First-principles data

Formula & Symmetry & Case & Theory & Remark & Result \\
\hline
β-Si$_{3}$N$_{4}$(0001) surface with 6.0 OH and 6.0 NH groups per nm² & - & In atom (bonded to 3 C, and to O of the surface) of intact adsorbed InMe3, coverage = 0.67/nm2 & r²SCAN on r²SCAN+rVV10 geometries & the surface is metastable, as it has a lower form & ground-state q$_{Bader}$(In) 1.27 e; QTAIM charge of In in the presence of the core hole, including the hole's charge 1.65 e; gain in QTAIM electron population of the adsorbate due to the core hole (exaggerates the charge transfer) 0.10 \\
gaseous ZrOF2 & - & name: difluorooxozirconium & binary-encounter-Bethe (BEB) theory on G0W0 levels//ωB97X-D3(BJ) & not checked against measurements & Maxwellian EII rate coefficient at kT_e = 2 eV 9.2e-17 m³/s; Maxwellian EII rate coefficient at kT_e = 3 eV 9.8e-16 m³/s; Maxwellian EII rate coefficient at kT_e = 5 eV 7.7e-15 m³/s; Maxwellian EII rate coefficient at kT_e = 10 eV 4.6e-14 m³/s \\
amorphous indium zinc oxide with an atomic In:Zn ratio of 5:1 & - & In atom (bonded to 4 O; 3.70 Å from the defect) at interstitial H (charge -1; as H on metal; nearest metals In at 1.8 Å, In at 2.3 Å, In at 2.4 Å, In at 3.6 Å and In at 3.7 Å) & r²SCAN & not checked against measurements; a learned potential made the glass; usually not the lowest form at this charge; includes a lasting rearrangement of the glass; without the cell's charged background, about 0.2 eV higher per unit of positive charge; with the core hole its sign may differ & initial-state chemical shift of the In 1s binding energy from its mean in the defect-free film 0.31 eV; initial-state ΔBE(In 1s) vs. the same atom without the defect -0.34 eV \\
Se-doped SnO$_{2}$ (P42/mnm, 4.17% of Sn sites substituted, 1.1×10²¹ cm⁻³) & - & neutral dopants arranged periodically, fixed undoped r2SCAN cell, without spin-orbit interaction & HSE06 on r²SCAN geometries & not checked against measurements & theoretical VBM-referenced mean energy of the in-gap impurity band (IB) 0.92 eV; theoretical energy of the in-gap impurity band bottom with respect to the valence band edge 0.70 eV; theoretical top of the impurity band in the band gap, measured from the valence band maximum 0.98 eV; filling factor of the impurity band within the energy gap 100 %; degree of localisation on Se of the impurity band in the gap 19 %; fraction of the in-gap impurity band localized on the nearest neighbors of Se 57 % \\
the reaction Al(C2H5)2(acac)* → Al(C2H5)(acac)* + C2H5* on Al/Cu-terminated η2-CuAl(001) (axes b < c < a) & - & acac: acetylacetonate & harmonic transition-state theory on optB88-vdW//rev-vdW-DF2 & the same calculation in rev-vdW-DF2 missed its lab check on barriers; the saddle has no imaginary mode on a rigid slab & log10 k$_{f}$(200 °C) in s⁻¹ 5.5; log10 k$_{f}$(300 °C) in s⁻¹ 6.6; log10 k$_{f}$(400 °C) in s⁻¹ 7.4; log10 of the reverse rate coefficient in s⁻¹ per surface site at 300 °C, for unit coverages of the reacting species 0.6; log10 γ at 300 °C, γ = reaction probability per gas-surface collision 0.0 \\
substitutional hydrogen on an oxygen site, H_O, in amorphous aluminum tin zinc oxide (Al:Sn:Zn = 1:2:4) & - & Fermi level at E$_{c}$, μ referenced to ½E[O$_{2}$] and ½E[H$_{2}$] & r²SCAN & a learned potential made the glass; not checked against measurements & site-to-site variation (standard deviation) of ΔH$_{f}$ for the defect with charge +1 0.20 eV \\
tetragonal (P4mm) PbZr$_{0.5}$Ti$_{0.5}$O$_{3}$(001) sandwiched between short-circuited Ir(001) electrodes & - & 16 cation planes thick, ending in (Zr,Ti)O2 below and PbO above, ordered alloy, fcc Ir strained to fit the film, abrupt single-domain model, polarized away from the top interface, planes counted from the interface that the polarization points away from & r²SCAN+rVV10 & not checked against measurements & plane-resolved DOS at E = E$_{F}$ in cation plane no. 1 0.21 per eV per cation; plane-resolved DOS at E = E$_{F}$ in cation plane no. 2 0.031 per eV per cation; plane-resolved DOS at E = E$_{F}$ in cation plane no. 3 0.0083 per eV per cation; plane-resolved DOS at E = E$_{F}$ in cation plane no. 4 0.00081 per eV per cation; plane-resolved DOS at E = E$_{F}$ in cation plane no. 5 0.00050 per eV per cation; plane-resolved DOS at E = E$_{F}$ in cation plane no. 6 3e-05 per eV per cation \\
C & Fd-3m & Al on C's site next to B on C's site, charge +1, spin 1/2, about Cs symmetry, nucleus: C with 4 C at 1.53 to 1.54 Å, 2.37 Å from the atom with the most spin, mean of 2 alike & r²SCAN on HSE06 geometries & probably depends on the cell's size & net spin within the atom's Voronoi cell 0.028 electrons \\
O vacancy near the interface of SiO$_{2}$ on strain-relaxed Si$_{0.25}$Ge$_{0.75}$(001) & - & 0.1 Å into the Si0.25Ge0.75 from interface 1, total charge 0, reaction: Si-Si + H2 → Si-H + H-Si & HISS & one path at one site in one model; may include a change elsewhere in the stack; not checked against measurements & reverse barrier 2.35 eV \\
an As vacancy with added F near the interface of Al2O3 on As-terminated In0.5Ga0.5As(001) & - & 1.1 Å into the In0.5Ga0.5As from interface 1, the upper As-terminated (001) face of In0.5Ga0.5As against Al2O3 & HISS & one site in one model; not checked against measurements & fluorine binding energy (positive when bound, relative to the free atom) for a charge-conserving reaction at q = +2 6.03 eV; fluorine binding energy (positive when bound, relative to the free atom) for a charge-conserving reaction at q = +1 5.25 eV; fluorine binding energy (positive when bound, relative to the free atom) for a charge-conserving reaction at q = 0 5.86 eV; F binding energy E$_{b}$ (free-atom reference, E$_{F}$ at the In$_{0.5}$Ga$_{0.5}$As VBM, positive = bound) 5.36 eV; E$_{b}$ vs. free F atom (E$_{F}$ = E$_{v}$ + E$_{g}$/2 in In$_{0.5}$Ga$_{0.5}$As, > 0 if bound) 5.71 eV; F binding energy E$_{b}$ (free-atom reference, positive if bound, E$_{F}$ at the In$_{0.5}$Ga$_{0.5}$As CBM) 5.54 eV \\
amorphous gallium zinc oxide with an atomic Ga:Zn ratio of 5:1 & - & Zn atom (bonded to 5 O at 2.01 to 2.13 Å), pristine structure from quench run 4 & LAK on r²SCAN geometries & such values missed their lab check; a learned potential made the glass; the sign means little, as η is near 1 & C_Q (e²qQ/h) of ⁶⁷Zn -9.2 MHz \\
amorphous indium gallium oxide with an atomic In:Ga ratio of 1:2 & - & In atom (bonded to 5 O; 3.69 Å from the defect) at interstitial H (charge +1; as a hydroxyl; nearest metals Ga at 2.4 Å, Ga at 2.5 Å, In at 3.0 Å, Ga at 3.2 Å and Ga at 3.3 Å) & r²SCAN & not checked against measurements; a learned potential made the glass; includes a lasting rearrangement of the glass; without the cell's charged background, about 0.2 eV higher per unit of positive charge; with the core hole its sign may differ & initial-state chemical shift of the In 1s binding energy from its mean in the defect-free film 0.00 eV; initial-state ΔBE(In 1s) vs. the same atom without the defect 0.05 eV \\
Ir(111) with a quarter monolayer of O adsorbed at fcc hollows in a (2×2) pattern & - & C atom (bonded to 3 H and C; C-C 1.52 Å; one of 2 alike) of intact adsorbed tBuNH2, coverage = 0.98/nm2 & r²SCAN on r²SCAN+rVV10 geometries & - & ground-state q$_{Bader}$(C) -0.04 e; QTAIM charge of C in the presence of the core hole, including the hole's charge -1.12 e; gain in QTAIM electron population of the adsorbate due to the core hole (exaggerates the charge transfer) 0.26 \\
amorphous gallium zinc oxide with an atomic Ga:Zn ratio of 1:1 & - & O atom (bonded to 2 Ga and 2 Zn; 3.78 Å from the defect) at an O vacancy (charge 0; the missing O was bonded to 2 Ga and 1 Zn; nearest metals Ga at 1.2 Å, Ga at 1.6 Å, Zn at 2.1 Å, Zn at 2.8 Å and Ga at 3.2 Å) & r²SCAN & not checked against measurements; a learned potential made the glass; with the core hole its sign may differ & initial-state chemical shift of the O 1s binding energy from its mean in the defect-free film 0.25 eV; initial-state ΔBE(O 1s) vs. the same atom without the defect -0.21 eV \\
fourth intermediate in the aqueous cleavage of the B-N bond of B(NH2)2-NHB(NH2)2 (a cluster model of boron nitride) by water (helped by H3PO4) & - & 3 further explicit waters, etchant at 1 mol/L, associative path; at this point: adduct & ωB97M-V/SMD//B3LYP-D4 & - & B–N(leaving group) Wiberg bond index 0.66; partial charge on the central B from IAO population analysis 0.79 e; intrinsic atomic orbital (IAO) charge of the departing nitrogen -0.72 e; Wiberg bond index of the newly formed B–O bond 0.88 \\
Ge(100)-(2×1), with one H on each dimer atom & - & recoil ejection of GeH from the surface, kick along the outward normal to the group GeH as a whole, which has 3 Ge-Ge bonds to the surface and whose Ge lies 1.45 Å below the highest atom, 1.28 nm² cell at 0 K & r²SCAN & - & mean length of the Ge-Ge bonds anchoring it to the surface, before the kick 2.47 angstrom; d(Ge-H) within the group, prior to the kick 1.55 angstrom; total QTAIM charge of the group prior to recoil 0.00 e \\